Calculated properties

According to r²SCAN, the (001) surface of Pd6Al5 (Immm) (6.4 Å film) has a WF of 4.78 eV.
At the r²SCAN level, Ni-site Fe (Fe_Ni) (8-fold site) in Ti₃Ni₄ (R3̄, No. 148) (1 in 16) shows a N(E) within ~0.4 eV of EF of 0.770 states/eV per atom.